Computed values

The (101) surface of FeTh2N4 (I4/mmm) was studied in DFT-PBEsol, where its surface energy γ equals 1.5 J/m².
Within r2SCAN+rVV10, the (01-15) surface of InSn3Sb (R-3m) is found to have a surface energy γ of 0.7 J/m².
Within DFT (r2SCAN), the (201) surface of Mn3IrSi (P213) is found to have a surface energy γ of 1.9 J/m².
Within DFT-PBEsol, the (210) surface of MnFe2B (Pnma) is found to have a surface energy γ of 3.5 J/m².
Within DFT (r2SCAN), a (11-20)-oriented surface of vanadium(II) sulfide (VS) (P6_3/mmc) is found to have a surface energy γ of 1.3 J/m².
NbCr4C2N(01-15) surface (R-3m) was studied in DFT (r2SCAN), where its surface energy γ equals 2.0 J/m².
Rb3SiTe3(110) surface (C2/m) was studied in DFT (r2SCAN) (remark: may be polar), where its surface energy γ equals 0.3 J/m².
V3Tc3MnRu(11-20) surface (R-3m) was studied in r2SCAN+rVV10, where its surface energy γ equals 3.3 J/m².
Bi2Po2Te(301) surface (Pnma) was studied in r2SCAN+rVV10, where its surface energy γ equals 0.3 J/m².
CrTeI(11-20) surface (R3m) was studied in r2SCAN+rVV10, where its surface energy γ equals 0.7 J/m².
zircon-type scandium orthoarsenate(310) surface was studied in DFT (r2SCAN), where its surface energy γ equals 0.9 J/m².
Within DFT (r2SCAN), ThMn2AlGe(112) surface (I4mm) is found to have a surface energy γ of 1.4 J/m².
NaYAu2As2(211) surface (Pnnm) was studied in r2SCAN+rVV10, where its surface energy γ equals 0.9 J/m².
Fe7Al(100) surface (C2/m) was studied in DFT (r2SCAN), where its surface energy γ equals 2.6 J/m².
Within DFT (r2SCAN), Mn4Ir3Ge(112) surface (Pmmm) is found to have a surface energy γ of 1.7 J/m².
Within DFT (r2SCAN), the (11-1) surface of ZrNbO3N (P21) is found to have a surface energy γ of 1.4 J/m².